Calculated properties

Compound; Symmetry; System; Theory; Remark; Result
α-Al2O3; R-3c; C on O's site next to La on Al's site, charge -1, spin 1/2, about C1 symmetry, nucleus: Al with 5 O at 1.84 to 2.07 Å and 1 C at 1.91 Å, 1.91 Å from the atom with the most spin; DFT-HSE06; the isotropic part lacks core polarization; "isotropic ²⁷Al HFCC -39.8 MHz; ²⁷Al dipolar hyperfine coupling b (A∥ = a_iso + 2b) 2.44 MHz"
antipolar orthorhombic Pbca HfO₂ with a calcium cation fraction of 6.25% and a compensating oxygen-vacancy concentration of 3.12% of O sites; -; epitaxial constraint: polar phase (001), biaxial strain +2%, orientation of lowest energy for this phase, 1 SQS, Hf₃₀Ca₂O₆₂; DFT-PBEsol; not checked against measurements; total energy difference with respect to the Pca2_1 ferroelectric film -32.4 meV per formula unit
interstitial W in amorphous HfAl₂O₅; -; q = +5, ensemble mean over amorphous models, lowest-energy site in each; DFT-r2SCAN; a learned potential made the glass; "QB(W) 2.73 e; total spin moment M_tot 1 Bohr magnetons"
Si; -; Au_Si–Al_Si, charge 0, spin 1, about C3v symmetry, nucleus: Si with 3 Si at 2.34 to 2.37 Å and 1 Al at 2.43 Å, 4.05 Å from the atom with the most spin, mean of 3 alike; DD-PBE0 on HSE06 geometries; the ground state is unsure; site spin magnetisation (Voronoi-cell integration) 0.035 electrons
monoclinic HfO₂; P2₁/c, #14; S_O–Mg_Hf, charge +1, spin 1/2, on the O site with 3 Hf at a mean 2.08 Å, about C1 symmetry, nucleus: Mg with 6 O at 2.00 to 2.47 Å and 1 S at 2.43 Å, part of the defect, 2.43 Å from the atom with the most spin; PBEsol on HSE06 geometries; this charge is never the stable one; site spin magnetisation (Voronoi-cell integration) 0.000 electrons
a shorted capacitor of polar (Pca21) Hf0.5Zr0.5O2 (001) between Ta-ended TaN(111) electrodes; -; 8 cation planes thick, ordered alloy, rock-salt TaN strained to fit the film, abrupt single-domain model, polarization counted from cubic fluorite, with 1/2 H added for each outermost cation at its top interface, polarized toward the top interface, planes counted from the interface that the polarization points away from; r2SCAN+rVV10; "not checked against measurements; an electrode reconstructed"; "DOS at the Fermi level in cation layer 7 0.057 per eV per cation; DOS at the Fermi level in cation layer 8 0.20 per eV per cation"
N_2O≡Si• dangling bond with added Cl, near the Si₂N₂O/Si(001) interface; -; 3.5 Å into the a-Si₂N₂O from interface 1; DFT-r2SCAN; "one site in one model; shallow levels aren't counted; a lower structure may be missing"; charge state stable for all Fermi levels in the Si band gap 0.00 e
low-cristobalite SiO₂(101) carrying 4.9 single silanol (≡Si–OH) sites per nm²; -; etch step (*O)3Si(CH3) + OH(g) → (*O)3Si(CH2•) + H2O(g) (OH• taking H), cell area 1.63 nm²; HSE06-D3(BJ)//r2SCAN+rVV10 with a ωB97M-V cluster correction; not checked against measurements; "energy change on adsorption of the intact reactant (negative if bound) -0.45 eV; reaction energy ΔEr (free reactants → free products) -0.63 eV; adsorbed product complex energy with respect to the isolated reactants -1.25 eV; desorption energy E_des of the volatile product 0.62 eV"
MgO; -; Hᵢ–Sc_Mg, charge +1, spin 1/2, about C3v symmetry, nucleus: Mg with 6 O at 2.08 to 2.11 Å, 3.38 Å from the atom with the most spin, mean of 3 alike; DFT-HSE06; "this charge is never the stable one; the isotropic part lacks core polarization"; "²⁵Mg A-tensor eigenvalue closest to zero -0.38 MHz; magnesium-25 hyperfine interaction along the principal axis of second-strongest coupling -0.47 MHz; ²⁵Mg principal hyperfine coupling constant of largest magnitude -1.02 MHz"
GaAs; -; vanadium atom occupying a Ga lattice site, charge -1, spin 3/2, about C3v symmetry, nucleus: Ga with 4 As at 2.44 to 2.47 Å, 3.98 Å from the atom with the most spin, mean of 6 alike; DD-PBE0 on HSE06 geometries; -; site spin magnetisation (Voronoi-cell integration) 0.011 electrons
vacant O site near the amorphous SiO₂/monolayer MoS₂ interface; -; 3.2 Å into the amorphous SiO2 from interface 1, total charge 0, reaction: Si-Si + H2 → Si-H + H-Si; HSE06+D3(BJ) + transition-state theory with a kT/h prefactor; "one path at one site in one model; may include a change elsewhere in the stack; not checked against measurements"; "log10 kf (kf in s⁻¹, ZPE-corrected) at 125 °C -16.8; log10 kf (kf in s⁻¹, ZPE-corrected) at 400 °C -4.4; log10 of the reverse-reaction rate per second with zero-point vibrational energy correction, 125 °C -25.1; log10 of the reverse-reaction rate per second with zero-point vibrational energy correction, 400 °C -9.3"
(0001) face of ruthenium with 25% of its hcp hollows filled by oxygen in a 2×2 superstructure; -; "surface Ru atom (bonded to 9 Ru, and to O of the adsorbate; 1.1 Å below the adsorbate-free surface's top heavy atom) beside intact adsorbed WOCl4, adsorbate coverage of 0.99 per nm²"; PBEsol ΔSCF on r2SCAN+rVV10 geometries; "its lab check passed, but had no case like this; at best metastable, as a reacted form is lower"; "binding energy of the Ru 3d5/2 photoemission line (zero at the Fermi level, calibrated using one measured line) 279.71 eV; Ru 3d5/2 relative binding energy (substrate line set to zero) -0.28 eV"
reaction Co(Me-amd)2(g) + 2 SiH3CH3(g) → CoSi2(s) + 2 CH3CHNCH3(g) + C2H4(g) + 2 HCN(g) + 5 H2(g); -; Me-amd: N,N'-dimethylacetamidinate; rev-vdW-DF2; this method missed its lab check, putting depositions too far uphill; "E_elec(products) − E_elec(reactants) 2.76 eV; ΔG_rxn (200 °C, each gas at 1 bar) -2.20 eV; ΔG_rxn (300 °C, each gas at 1 bar) -3.07 eV; ΔG_rxn (400 °C, each gas at 1 bar) -3.94 eV"
clean gold (111) surface; -; ordered monolayer of the phosphonic acid C10H6F17O3P (R-PO(OH)2 → RPO3* + H2, R = 1H,1H,2H,2H-perfluorodecyl), 2.29 molecules/nm², 1 per cell; rev-vdW-DF2; "not checked against measurements; without the herringbone reconstruction"; "ΔE_rxn per molecule (vs uncoated surface + gas, negative if favourable) 0.56 eV; reaction energy per unit area relative to the uncoated surface and gas-phase molecules (negative = favorable) 1.3 eV/nm²; work function of the bare surface 5.48 eV"
a 5-atom Cu cluster on bare α-MoO3(010); -; lowest form found, unreacted with the surface; rev-vdW-DF2; "the same calculation in r2SCAN+rVV10 missed its lab check; may include a change of the surface itself; includes a change of depth between the clusters"; "binding energy of one atom to the rest of the adsorbed cluster, relative to an isolated adatom (positive if bound) -0.70 eV; energy to split into supported clusters of 3 and 2 atoms -0.24 eV"
clean nickel (111) surface; -; ordered monolayer of the alkyne C12H5F17 (R-C≡CH → RCC* + ½ H2, R = 1H,1H,2H,2H-perfluorodecyl), 2.4 molecules/nm², 1 per cell; BEEF-vdW on rev-vdW-DF2 geometries; not checked against measurements; "ΔE_rxn per molecule (vs uncoated surface + gas, negative if favourable) -1.99 eV; work function of the bare surface 5.27 eV"
VC; Fm-3m, #225; cleavage on the (100) plane, vanadium and carbon in the top layer of each fracture surface, split between planes spaced 2.07 Å apart; DFT-r2SCAN; -; "cleavage stress σ at an opening of 0.15 Å (unrelaxed) 23.9 GPa; cleavage stress σ at an opening of 0.3 Å (unrelaxed) 31.6 GPa; cleavage stress σ at an opening of 0.36 Å (unrelaxed) 32.0 GPa; cleavage stress σ at an opening of 0.45 Å (unrelaxed) 31.2 GPa; cleavage stress σ at an opening of 0.6 Å (unrelaxed) 27.7 GPa; cleavage stress σ at an opening of 0.8 Å (unrelaxed) 21.7 GPa"
a single Fe adatom at a B step (with a triangular microfacet) of Ti(0001); -; -; DFT-PBEsol; "the adatom is metastable, as it's lower once it enters or rearranges the surface; functionals disagree on its spin"; relative energy of the lower-edge step site (terrace = 0) -0.763 eV
bimolecular gas-phase exchange PtH(CH₃)(CO)₂ + SiH₄ → PtH₂(CO)₂ + SiH₃CH₃; -; -; CCSD(T)//ωB97X-D3(BJ); "not checked against measurements; DFT didn't confirm the whole path; its basis overbinds saddles with such heavy atoms, so the barrier is probably too low"; 298 K enthalpy of the transition structure for elementary step 1 of 2 on the singlet PES relative to infinitely separated reactants 63.9 kJ/mol
TiF4 adsorbed on Al-terminated γ-TiAl(110) precovered with 8.8 H per nm²; -; 1.37 nm² cell; RPBE//rev-vdW-DF2; the same calculation in rev-vdW-DF2 missed its lab check on clean surfaces; "adsorption energy E_ads (negative = bound) -1.78 eV; adsorption energy difference from the bare surface (positive if weaker) -0.29 eV"
film of SiO₂ on (001) Si₀.₅Ge₀.₅ fully strained to Si; -; "Ge atom (bonded to 2 Si at 2.36 to 2.37 Å and 2 Ge at 2.39 to 2.42 Å; 2.7 Å from the defect's centre; 7.8 Å into the Si0.5Ge0.5 from the interface) at interstitial H (charge -1; 7.9 Å into the Si0.5Ge0.5 from the interface) in a stack"; PBEsol ΔSCF on HSE06 geometries; "atoms' shifts narrowly missed their lab check; one small model of the interface; the alloy is an ordered stand-in"; "Ge 2p binding energy shift with respect to the same atom without the defect -0.40 eV; initial-state part of the defect-induced Ge 2p BE shift (same atom, with vs. without the defect) -0.36 eV; final-state contribution to the Ge 2p core-level shift relative to the same atom without the defect -0.04 eV"
beta-Ga₂O₃ (010) (clean surface); -; "surface O atom (bonded to 2 Ga, and to Hf of the adsorbate; 0.1 Å below the adsorbate-free surface's top heavy atom) beside intact adsorbed HfCl4, adsorbate coverage of 0.73 per nm²"; PBEsol ΔSCF on r2SCAN+rVV10 geometries; "its lab check passed, but had no case like this; the surface is metastable, as it has a lower form; at best metastable, as a reacted form is lower; a bond of the surface opens"; "EB(O 1s) (adsorbate-free surface E_vac = 0, calibrated to one experimental line) 536.84 eV; O 1s relative binding energy (substrate line set to zero) 0.42 eV"
dissociation of adsorbed Al(CH₃)₂Cl into adsorbed Al(CH₃)Cl and CH₃ on Al-terminated Al₃Ta(110) with 7.2 preadsorbed Br atoms per nm²; -; supercell area of 1.4 nm²; harmonic transition-state theory on RPBE//rev-vdW-DF2; "the barrier may be far too high, as the path may not begin at the reactant's lowest pose; the surface itself rearranges; counts from the reactant's rearranged layer; the top may be too high, as its layer is in a higher form than the reactant's; may include a further rebuilding of the surface; may be too fast, as any rise to the separated fragments isn't counted"; log₁₀ of the reaction probability per gas-surface collision at 300 °C, without blocking by the layer -21.2
Pt adatom on freestanding monolayer 1T-PtS₂; -; -; rev-vdW-DF2; -; stable defect charge q (EF = midgap) 0.00 e